bare Ti(0001), ordered monolayer of the carboxylic acid C5H10O2 (R-COOH → RCOO* + ½ H2, R = butyl), 4.49 molecules per nm², 1 per cell by r2SCAN+rVV10 on rev-vdW-DF2 geometries (remark: not checked against measurements; r2SCAN+rVV10's magnetism here may be an artefact) -> bare-substrate work function 4.62 eV
amorphous In-Ga oxide (In:Ga = 1:1), O atom (bonded to 2 In and 1 Ga; 3.86 Å from the defect) at an O vacancy holding one H (charge -1; as H on metal; the missing O was bonded to 3 In and 1 Ga; nearest metals Ga at 1.7 Å, In at 2.0 Å, In at 2.4 Å, In at 2.7 Å and In at 2.9 Å) by r2SCAN meta-GGA (remark: such values missed their lab check; a learned potential made the glass; the structure isn't a minimum in HSE06; it may ionize in a larger cell; metals trap two of the electrons, and in HSE06 such forms are almost never as stable as charge +1) -> ¹⁷O QCC (C_Q) 4.65 MHz, electric field gradient asymmetry parameter 0.32
alpha-quartz germanium(IV) oxide, Al–N complex (Al_Ge–N_O), lowest formation energy configuration for each q by HSE06 hybrid DFT (remark: the supercell may bias an open shell's anisotropy; depends on the cell's size; not checked against measurements) -> lowest principal value of the defect elastic dipole, q = +1, Fermi energy at the valence-band maximum (expansion positive) -16.6 eV, intermediate principal component of the defect elastic dipole in charge state +1, Fermi energy at the valence-band maximum, positive for a defect that expands the host 3.9 eV, largest eigenvalue of the defect force-dipole tensor at charge +1, with the Fermi level at the valence band edge (positive when the defect expands the lattice) 5.9 eV
gaseous Sc(NH2)3, name: triamidoscandium by G0W0@ωB97X-D3(BJ)//ωB97X-D3(BJ) (remark: not checked against measurements) -> binding energy of occupied level 1, counted from the highest, with levels of like energy grouped 9.2 eV, binding energy of occupied level 2, counted from the highest, with levels of like energy grouped 11.9 eV, binding energy of occupied level 3, counted from the highest, with levels of like energy grouped 12.7 eV, binding energy of occupied level 4, counted from the highest, with levels of like energy grouped 15.5 eV, binding energy of occupied level 5, counted from the highest, with levels of like energy grouped 25.1 eV, binding energy of occupied level 6, counted from the highest, with levels of like energy grouped 38.0 eV
reaction Rh(CH2CHCH)* → Rh* + CH2CHCH* on Al/Rh-terminated RhAl(110) precovered with 11.9 Al per nm², A = 1.01 nm² by harmonic transition-state theory on optB88-vdW//rev-vdW-DF2 (remark: the same calculation in rev-vdW-DF2 missed its lab check on clean surfaces' barriers; the saddle has no imaginary mode on a rigid slab; the surface itself rearranges) -> log10 of the rate constant of the forward reaction in s⁻¹ at 200 °C 9.1, log10 of the rate constant of the forward reaction in s⁻¹ at 300 °C 9.8, log10 of the rate constant of the forward reaction in s⁻¹ at 400 °C 10.3, log10 of the reverse rate constant in s⁻¹ at 300 °C, per site at unit coverages 5.4
InF3(01-12), reaction In(SCH3)2* + F* → In vacancy + InF(SCH3)2(g) at a top In atom (originally bonded to 6 F), 1.17 nm² cell by rev-vdW-DF2//r2SCAN+rVV10 (remark: not checked against measurements) -> E_des of the etch product 3.89 eV
interstitial O atom near the interface of Al₂O₃ with GaN(0001), 2.9 Å into the amorphous Al2O3 from interface 2, the N face, (000-1), of GaN against Al2O3, bonded to 2 Al + 1 O at charge 0, bonded to 4 Al at charge -2, Fermi level at the VBM of GaN, against O2 molecules by r2SCAN meta-GGA (remark: one site in one model; not checked against measurements) -> defect formation energy in charge state 0 0.92 eV
non-crystalline Ga-Zn oxide of metal composition Ga:Zn = 1:2, Zn atom (bonded to 5 O; 3.99 Å from the defect) at an O vacancy (charge 0; the missing O was bonded to 1 Ga and 3 Zn; nearest metals Zn at 1.4 Å, Ga at 1.7 Å, Zn at 1.9 Å, Zn at 2.4 Å and Zn at 3.4 Å) by LAK on r2SCAN geometries (remark: such values missed their lab check; a learned potential made the glass) -> nuclear quadrupole coupling constant C_Q of ⁶⁷Zn -15.2 MHz